Computed values

Q: What does HSEsol give for Ta8Rh (I4/mmm)?
A: The mean density of states in a window of roughly ±0.2 eV centred on EF is 0.699 states/eV per atom.

Task: estimate the GGA-PBEsol result for the rhombohedral Al₄CoRh₂Ir(11-20) surface (R-3m, #166) (6.2 Å thin film) (remark: doubtful).
Answer: mean density of states in a window of roughly ±0.2 eV centred on EF 0.615 states/eV per atom and spin polarization near the Fermi level -13.66 %

Task: estimate the r²SCAN result for a (010)-oriented slab of CuPdSr₃ (approximately 8 Å thick, indexed in the unit cell of the ordered structure).
Answer: mean density of states in a window of roughly ±0.2 eV centred on EF 0.595 states/eV per atom

Q: What does GGA-PBEsol give for the orthorhombic LaO₃(001) surface (Cmcm, #63) (6.2 Å thin film)?
A: The mean density of states in a window of roughly ±0.2 eV centred on EF is 0.522 states/eV per atom.

Task: estimate the vdW-DF-C09 result for the (11-20) surface of VCo2NiSi5 (P3m1) (5.6 Å film) (remark: doubtful: the cells may differ in a second way, such as a distortion that only some of them made, so their differences needn't come from the stated change).
Answer: mean density of states in a window of roughly ±0.2 eV centred on EF 0.665 states/eV per atom

Q: What does HSE06 give for the monoclinic NiNbHfSi₂(010) surface (C2/m, #12) (5.7 Å thin film)?
A: The mean density of states in a window of roughly ±0.2 eV centred on EF is 0.603 states/eV per atom.

Q: What does WC give for cubic MoV (Pm-3m, #221)?
A: The mean density of states in a window of roughly ±0.2 eV centred on EF is 0.691 states/eV per atom and the mean carrier speed at the Fermi energy is 6.611 10⁵ m/s.

Q: What does r²SCAN+D3(BJ)-ATM give for the tetragonal Zr₄YN₄(001) surface (I4/m, #87) (9.1 Å thin film)?
A: The mean density of states in a window of roughly ±0.2 eV centred on EF is 0.478 states/eV per atom.

Task: estimate the LDA result for the tetragonal RhScLaSi₂(100) surface (I-4m2, #119) (8.3 Å thin film).
Answer: mean density of states in a window of roughly ±0.2 eV centred on EF 0.744 states/eV per atom

Task: estimate the HSE06 result for MgZrNi2 (Amm2).
Answer: mean density of states in a window of roughly ±0.2 eV centred on EF 0.523 states/eV per atom and mean carrier speed at the Fermi energy 4.076 10⁵ m/s

Task: estimate the r²SCAN result for the (0001) surface of Cu3In2 (P-3m1) (10.8 Å film) (remark: doubtful).
Answer: mean density of states in a window of roughly ±0.2 eV centred on EF 0.432 states/eV per atom

Q: What does LDA give for the trigonal Sn₂CuCo(10-10) surface (P-3m1, #164) (3.4 Å thin film)?
A: The mean density of states in a window of roughly ±0.2 eV centred on EF is 1.368 states/eV per atom, the spin polarization near the Fermi level is -59.57 % and the maximum site-projected spin moment is 0.868 μB.

Task: estimate the r²SCAN+SOC result for the (110) surface of MgAgSn (I4/mmm) (6.8 Å film).
Answer: mean density of states in a window of roughly ±0.2 eV centred on EF 0.496 states/eV per atom

Q: What does r²SCAN+SOC give for the InTi₂N MAX phase(10-10) surface (13.2 Å thin film)?
A: The mean density of states in a window of roughly ±0.2 eV centred on EF is 0.746 states/eV per atom.

Task: estimate the r²SCAN result for Fe5Pt2PdNi2 (Pmmm).
Answer: mean density of states in a window of roughly ±0.2 eV centred on EF 0.565 states/eV per atom, spin polarization near the Fermi level -53.14 % and maximum site-projected spin moment 3.128 μB

Q: What does HSEsol give for the tetragonal NiTa₄P(101) surface (P4/mcc, #124) (5.7 Å thin film)?
A: The mean density of states in a window of roughly ±0.2 eV centred on EF is 0.682 states/eV per atom.

Task: estimate the r²SCAN-L result for the trigonal Rh₇Ir₂(11-20) surface (P-31m, #162) (9.3 Å thin film).
Answer: mean density of states in a window of roughly ±0.2 eV centred on EF 1.365 states/eV per atom

Q: What does GGA-PBEsol give for the hexagonal PbCdEu(11-20) surface (P6₃mc, #186) (5.0 Å thin film)?
A: The mean density of states in a window of roughly ±0.2 eV centred on EF is 1.149 states/eV per atom, the spin polarization near the Fermi level is 83.18 % and the maximum site-projected spin moment is 6.864 μB.

Task: estimate the HSE12s result for the monoclinic Ag₅Au₆Ge(010) surface (C2/m, #12) (8.6 Å thin film).
Answer: mean density of states in a window of roughly ±0.2 eV centred on EF 0.293 states/eV per atom

Task: estimate the r²SCAN result for the (110) surface of MnFe2Ge (Fm-3m) (7.9 Å film).
Answer: mean density of states in a window of roughly ±0.2 eV centred on EF 0.781 states/eV per atom, spin polarization near the Fermi level -26.49 % and maximum site-projected spin moment 3.405 μB

Q: What does HSE06 give for the orthorhombic ZnTi₂Ge₃(010) surface (Amm2, #38) (7.3 Å thin film) (remark: doubtful: the cells may differ in a second way, such as a distortion that only some of them made, so their differences needn't come from the stated change)?
A: The mean density of states in a window of roughly ±0.2 eV centred on EF is 0.449 states/eV per atom.

Q: What does HSE06 give for the orthorhombic Zr₃S(010) surface (Cmcm, #63) (5.0 Å thin film)?
A: The mean density of states in a window of roughly ±0.2 eV centred on EF is 0.930 states/eV per atom.

Q: What does LDA give for a (100)-oriented slab of FeSb₂O₆ (~9 Å thick)?
A: The mean density of states in a window of roughly ±0.2 eV centred on EF is 0.289 states/eV per atom, the spin polarization near the Fermi level is -62.54 % and the maximum site-projected spin moment is 3.665 μB.

Q: What does r²SCAN+SOC give for the monoclinic ordered RhAs₀.₅Sb₀.₅(001) surface (P2₁/c, #14) (5.8 Å thin film)?
A: The mean density of states in a window of roughly ±0.2 eV centred on EF is 0.683 states/eV per atom.